Simulation summary

Compound  Space group  Case  Functional  Remark  Result
HfWMo2Se8  C2  -  r2SCAN+rVV10  -  formation enthalpy -0.8 eV atom⁻¹
HfZrO₄  Cmmm  -  DFT-r2SCAN  -  lattice parameter a 6.842 Å; unit cell dimension b 6.858 Å; c-axis lattice parameter 3.233 Å; density ρ 7.307 g/cm3; average nearest-neighbor distance 2.085 Å; shortest bond length from Hf to its first coordination sphere 2.077 Å
Al₃BN₄  P-43m  (110) biaxial strain, ε = -0.5%  DFT-HSE06  -  computed E_gap 4.6 eV
RbK₂LaCl₆  R3  +3% uniaxial deformation along [0001]  DFT-PBEsol  -  computed minimum vertical band gap 4.841 eV
Ba₃SrC₈  C2  under +3.6% shear between [100] and [010]  DFT-PBEsol  -  lowest zone-centre optic mode frequency (negative when imaginary) 45.93 cm⁻¹
Ba₃SrSn₂Te₆  Cm  -  DFT-PBEsol  -  VRH shear modulus G 19.04 GPa; isotropic Young's modulus in the Voigt–Reuss–Hill (VRH) scheme 48.49 GPa; largest normal-mode wavenumber at the simulation cell's Brillouin-zone center 134.9 cm⁻¹; mixing energy relative to Ba₂SnTe₃ and Sr₂SnTe₃ in the P-3m1 structure 2.025 meV/atom; ν_VRH 0.273; longitudinal sound velocity vl (polycrystalline) 3.314 km/s
C₃Si₇  Imm2  -  DFT-HSE06  -  computed E_gap 0.0 eV
Mg₃ZnO₄  P4/nmm  (001) biaxial strain, ε = -0.75%  DD-RSH-CAM  -  computed E_gap 6.4 eV
Ta4NbWC3  P3m1  -  DFT-r2SCAN  doubtful: the k-mesh, or the interpolation on it, may be too coarse  DOS within ~0.2 eV of EF 0.311 states/eV per atom
MnFe₂Pt  R-3m  -  optB88-vdW  not the ground state  total magnetic moment per atom 2.3 μ_B/atom
NbVMo₄  Cmmm  -  DFT-r2SCAN  -  mean atomic volume 16 Å³ per atom
RbLuIn₂I₆  R3  -  DFT-PBEsol  -  bulk modulus 12 GPa